DFT results

According to r2SCAN+rVV10//rev-vdW-DF2, H2(ads) → 2 H(ads) on Ir(211) with 9.1 preadsorbed O atoms per nm² (slab area 1.09 × 10⁻¹⁴ cm² per cell) (remark: the same calculation in rev-vdW-DF2 missed its lab check on clean surfaces' barriers; the layer has a lower arrangement that the search missed; the search may have missed a lower arrangement of the layer; the saddle is mainly another motion than the bond's breaking; the top lies below the separated reactants or products) has a TS energy vs. gas-phase reactant of -0.16 eV.
According to r2SCAN+rVV10//rev-vdW-DF2, I transfer to the surface (TaI5* → TaI4* + I*) on the Al-terminated Al3Ta(110) slab with a preadsorbed H layer of 17.2 atoms nm⁻² (slab area 1.4 × 10⁻¹⁴ cm² per cell) (remark: the same calculation in rev-vdW-DF2 missed its lab check on clean surfaces' barriers; the surface itself rearranges; the search may have missed a lower arrangement of the layer; may include a further rebuilding of the surface; any barrier to entering the layer is left out) has a TS energy vs. gas-phase reactant of -2.12 eV.
According to optB88-vdW//rev-vdW-DF2, the reaction Ru(chd)(CO)3* → Ru(chd)(CO)2* + CO* on Ru(10-15) precovered with 5.9 NH per nm² (1.69 nm² cell, chd: 1,3-cyclohexadiene) (remark: the same calculation in rev-vdW-DF2 missed its lab check on clean surfaces' barriers; the layer rearranges into a higher form than its reference, and a lower one may exist; the search may have missed a lower arrangement of the layer) has a TS energy vs. gas-phase reactant of -2.53 eV.
According to optB88-vdW//rev-vdW-DF2, the reaction SiH3N(CH3)2* → N(CH3)2* + SiH3* on Ru/Si-terminated CsCl-type RuSi(110) precovered with 12.3 O per nm² (slab area 0.97 × 10⁻¹⁴ cm² per cell) (remark: the same calculation in rev-vdW-DF2 missed its lab check on clean surfaces' barriers; the surface itself rearranges; counts from the reactant's rearranged layer; the top may be too high, as its layer is in a higher form than the reactant's; the search may have missed a lower arrangement of the layer; may include a further rebuilding of the surface) has a TS energy vs. gas-phase reactant of 1.28 eV.
At the rev-vdW-DF2 level, the dissociation of adsorbed CH3CH2I into adsorbed C2H5 and I on C6H6-precovered Mo(110) (1.7 C6H6 per nm²) (slab area 1.75 × 10⁻¹⁴ cm² per cell) (remark: this method missed its lab check on clean surfaces' barriers; any barrier to entering the layer is left out; further bonds break past the saddle) shows a TS energy vs. gas-phase reactant of -1.30 eV.
At the rev-vdW-DF2 level, the reaction Rh(CH2CHCH2)(CO)2* → Rh(CH2CHCH2)(CO)* + CO* on Si-terminated MnP-type RhSi(011) (axes b < a < c) precovered with 7.6 CH3 per nm² (slab area 1.58 × 10⁻¹⁴ cm² per cell) (remark: this method missed its lab check on clean surfaces' barriers; the barrier may be far too high, as the path may not begin at the reactant's lowest pose; the layer rearranges into a higher form than its reference, and a lower one may exist; the search may have missed a lower arrangement of the layer) shows a TS energy vs. gas-phase reactant of 0.02 eV.
According to rev-vdW-DF2, the loss of one H atom from adsorbed Co(CH2CHCH2)(CO)3 to the Co(0001) surface, leaving Co(CH2CHCH)(CO)3* and H* (remark: this method missed its lab check; it probably has a faster way to split) has a TS energy vs. gas-phase reactant of -2.15 eV.
At the optB88-vdW//rev-vdW-DF2 level, (CH3)2NNH2(ads) → CH3N(CH2)NH2(ads) + H(ads) on Rh(111) with 1.3 nm⁻² of preadsorbed hexafluoroacetylacetonate (1.57 nm² cell, hfac: hexafluoroacetylacetonate) (remark: the same calculation in rev-vdW-DF2 missed its lab check on clean surfaces' barriers; any barrier to entering the layer is left out) shows a TS energy vs. gas-phase reactant of -1.50 eV.
According to RPBE//rev-vdW-DF2, the reaction Cu(hfac)(cod)* → Cu(cyclo[CH2CH2CHCHCH2CHCHCH])(hfac)* + H* on Al-terminated θ-CuAl2(001) precovered with 21.9 Cu per nm² (1.83 nm² cell, cod: 1,5-cyclooctadiene, hfac: hexafluoroacetylacetonate) (remark: the barrier may be far too high, as the path may not begin at the reactant's lowest pose; counts from the reactant's rearranged layer; the top may be too high, as its layer is in a higher form than the reactant's; the layer is metastable) has a TS energy vs. gas-phase reactant of 1.20 eV.
According to optB88-vdW//rev-vdW-DF2, the splitting of surface-bound AlI3 into surface-bound AlI2 and I on the Al/Ir-terminated (110) face of IrAl already carrying 3.9 adsorbed aluminum atoms per square nanometer (slab area 1.02 × 10⁻¹⁴ cm² per cell) (remark: the same calculation in rev-vdW-DF2 missed its lab check on clean surfaces' barriers) has a TS energy vs. gas-phase reactant of -2.47 eV and a change in transition-state energy from the clean surface, with both energies relative to the gas of 0.67 eV.
At the rev-vdW-DF2 level, dissociation of adsorbed SiH3N(CH3)2 into adsorbed SiH2N(CH3)2 and adsorbed H on Ni-terminated δ-Ni2Si(100), axes ordered b < a < c, at a PF3 precoverage of 2.9 nm⁻² (slab area 1.05 × 10⁻¹⁴ cm² per cell) (remark: this method missed its lab check on clean surfaces' barriers; the layer rearranges into a higher form than its reference, and a lower one may exist) shows a TS energy vs. gas-phase reactant of -1.86 eV and a change in transition-state energy from the clean surface, with both energies relative to the gas of 0.24 eV.
According to RPBE//rev-vdW-DF2, the reaction WCl6* → WCl5* + Cl* on Si-terminated tetragonal WSi2(112) precovered with 4.8 I per nm² (1.24 nm² cell) (remark: the saddle has no imaginary mode on a rigid slab; the layer rearranges into a higher form than its reference, and a lower one may exist) has a TS energy vs. gas-phase reactant of 1.53 eV.
According to optB88-vdW//rev-vdW-DF2, SiH2I2(ads) → SiHI2(ads) + H(ads) on Si-terminated TaSi2(10-12), CH3-precovered at 7.9 nm⁻² (slab area 1.53 × 10⁻¹⁴ cm² per cell) (remark: the same calculation in rev-vdW-DF2 missed its lab check on clean surfaces' barriers; the layer has a lower arrangement that the search missed; the surface itself rearranges; the saddle is mainly another motion than the bond's breaking) has a TS energy vs. gas-phase reactant of 0.17 eV.
At the RPBE//rev-vdW-DF2 level, the reaction Co(tmeda)Cl2* → Co(CH3N(CH2)CH2CH2N(CH3)CH3)Cl2* + H* on Co/Si-terminated CoSi(100) precovered with 5.1 CH3 per nm² (1.56 nm² cell, tmeda: tetramethylethylenediamine) (remark: the barrier may be too low, as DFT didn't follow the whole path) shows a TS energy vs. gas-phase reactant of 2.05 eV.
At the RPBE//rev-vdW-DF2 level, the reaction Ni(iPr-amd)2* → Ni(iPr-amd)* + iPr-amd* on Al/Ni-terminated NiAl(110) precovered with 3.0 C2H5 per nm² (1.64 nm² cell, iPr-amd: N,N'-diisopropylacetamidinate) (remark: the surface itself rearranges; any barrier to entering the layer is left out; DFT didn't follow the whole path) shows a TS energy vs. gas-phase reactant of 3.16 eV.
At the rev-vdW-DF2 level, H2* → 2 H* on Al-terminated Al3Ti(110) at 11.4 Cl nm⁻² precoverage (slab area 1.4 × 10⁻¹⁴ cm² per cell) (remark: this method missed its lab check on clean surfaces' barriers; the layer has a lower arrangement that the search missed; the barrier may be far too high, as the path may not begin at the reactant's lowest pose; the surface itself rearranges; may include a further rebuilding of the surface; a lower path may have been missed; DFT didn't follow the whole path) shows a TS energy vs. gas-phase reactant of 0.69 eV.
At the r2SCAN+rVV10//rev-vdW-DF2 level, O transfer to the surface (MoO2Br2* → MoOBr2* + O*) on the Si-terminated Mo3Si(110) slab with a preadsorbed Cl layer of 7.4 atoms nm⁻² (slab area 1.35 × 10⁻¹⁴ cm² per cell) (remark: the same calculation in rev-vdW-DF2 missed its lab check on clean surfaces' barriers; the saddle has no imaginary mode on a rigid slab; the layer rearranges into a higher form than its reference, and a lower one may exist) shows a TS energy vs. gas-phase reactant of -0.96 eV.
At the RPBE//rev-vdW-DF2 level, the dissociation step SiI3OCH(CH3)2(a) → CH3CH(CH3)O(a) + SiI3(a) on the Si-terminated C49-TiSi2(021) slab (bulk cell with a < c < b) (remark: only an estimate, as no saddle converged; further bonds break past the saddle) shows a TS energy vs. gas-phase reactant of 1.04 eV.
According to rev-vdW-DF2, the reaction Rh(CH2CHCH2)(CO)2* → Rh(CO)2* + CH2CHCH2* on Al/Rh-terminated RhAl(110) precovered with 4.0 C2H5 per nm² (slab area 1.01 × 10⁻¹⁴ cm² per cell) (remark: this method missed its lab check on clean surfaces' barriers; DFT didn't follow the whole path) has a TS energy vs. gas-phase reactant of -0.97 eV and a change in transition-state energy from the clean surface, with both energies relative to the gas of 1.45 eV.
According to optB88-vdW//rev-vdW-DF2, the reaction SiI2* → SiI* + I* on Si-terminated NbSi2(10-12) precovered with 15.6 Si per nm² (1.53 nm² cell) (remark: the same calculation in rev-vdW-DF2 missed its lab check on clean surfaces' barriers; the layer has a lower arrangement that the search missed; the surface itself rearranges; the layer is metastable) has a TS energy vs. gas-phase reactant of -2.84 eV.
At the RPBE//rev-vdW-DF2 level, the reaction Mo(C6H6)2* → Mo(C6H6)* + C6H6* on Si-terminated tetragonal MoSi2(112) precovered with 1.2 C6H6 per nm² (slab area 1.65 × 10⁻¹⁴ cm² per cell) (remark: the path may rise further; any barrier to entering the layer is left out; only an estimate, as no saddle converged) shows a TS energy vs. gas-phase reactant of 0.77 eV.